crystal, symmetry, system, theory, "theoretical direct gap Eg,dir [eV]"
Rb₄Li₂BiSb, Amm2, +1.5% uniaxial strain along [001], rev-vdW-DF2, 0.593
NaAgS, F-43m, -, HSE06, 1.307